Calculations on Li-site Bi (Bi(Li)) in ferroelectric LN (substituted fraction x = 1/8) with mBEEF (remark: doubtful: it includes the strain energy of another functional's geometry) yield an energy of substitution of 6.8 eV.
Calculations on Al-site Zn (Zn(Al)) (site 2 of 4) in TiCo2Ni3Al4 (P4mm, tetragonal) (dopant: Zn, 5%) with GGA-PBEsol yield a near-Fermi-level density of states (DOS, window half-width ≈ 0.4 eV) of 0.653 states/eV per atom, a spin polarisation of the electronic states near the Fermi level of 3.25 %, a net spin magnetic moment per cell of 1.733 Bohr magnetons and a maximum site-projected spin moment of 0.219 Bohr magnetons.
Calculations on TaVN (P3m1, trigonal) with GGA-PBEsol yield a near-Fermi-level density of states (DOS, window half-width ≈ 0.4 eV) of 0.504 states/eV per atom.
Calculations on Na8Ca4Ge4ICl23 (P1) with HSE06 yield a computed widest gap in the density of states around E_F of 4.700 eV and a computed highest occupied to lowest unoccupied eigenvalue gap of 4.700 eV.
With r²SCAN+rVV10, we obtain for Ag2CrGaF8 (Cmmm, orthorhombic) an average electron effective mass of 0.59 mₑ.
With GGA-PBEsol, we obtain for ordered In0.25Ga0.75P (Pm-3m, cubic) a near-Fermi-level density of states (DOS, window half-width ≈ 0.4 eV) of 0.455 states/eV per atom.
With MS-PBEl, we obtain for the CaMgSb (100) surface (I4/mmm, tetragonal) (6.6 Å slab) an electron work function of 3.5 eV.
Calculations on S-site As (As(S)) (site 3 of 7) in TaMo3S7Se (P3m1, trigonal) (substituted fraction x = 1/28) with r²SCAN+D3(BJ) yield an a-axis lattice constant of 3.224 Å, a unit-cell parameter c of 24.86 Å, a mean distance between the dopant and its 3 nearest neighbours of 2.602 Å and an atomic volume change ΔΩ/Ω_0 of 0.332 %.
Calculations on Ba4Zn2In (R-3m, rhombohedral) with GGA-PBEsol yield a volume per atom of 38 Å³ per atom.
Calculations on Pt-site Ca (Ca(Pt)) (site 3 of 3) in tetragonal Pt3Al (P4/mbm, tetragonal) (substituted fraction x = 1/24) with r²SCAN (remark: doubtful: the cells may differ in a second way, such as a distortion that only some of them made, so their differences needn't come from the stated change) yield a mean distance between the dopant and its 12 nearest neighbours of 2.879 Å.
With LAK, we obtain for a neutral vacant S site (Va(S)) (site 4 of 4) in Hf2PtS4Se2 (P3m1, trigonal) (36-atom supercell) (remark: doubtful: the moment doesn't fit the electron count, so bands are partly filled on this k-mesh) a net spin magnetic moment per cell of 1.122 Bohr magnetons and a maximum site-projected spin moment of 0.134 Bohr magnetons.
Calculations on NbAl3 (Pm-3m) with MACE-MPA-0 (machine-learned potential) yield a volume per atom of 16 Å³ per atom.
Calculations on UCoP2 (P4/nmm, tetragonal) with GGA-PBEsol yield an a-axis lattice constant of 3.654 Å, a unit-cell parameter c of 8.990 Å, a density ρ of 9.931 g/cm³, an avg. NN distance r_NN of 2.470 Å and a smallest interatomic separation of 2.256 Å.
With GGA-PBEsol, we obtain for Ag-site Mn (Mn(Ag)) in silver indium diselenide (R-3m, rhombohedral) (substituted fraction x = 1/7) an a-axis lattice constant of 3.942 Å, a unit-cell parameter c of 19.28 Å, a mean distance between the dopant and its 6 nearest neighbours of 2.690 Å and an atomic volume change ΔΩ/Ω_0 of -0.201 %.
Calculations on a 2D form of rhombohedral chromium trichloride (R-3, rhombohedral) (layer number N = 1) with rev-vdW-DF2 yield an electron affinity (EA) of 5.0 eV.
With SCAN+rVV10, we obtain for Cl substituting for N in w-BN (P63mc) (2.78% Cl) (remark: doubtful: the cell's symmetry or starting geometry may have kept it from a lower structure) a net spin magnetic moment per cell of 1.916 Bohr magnetons and a maximum site-projected spin moment of 0.190 Bohr magnetons.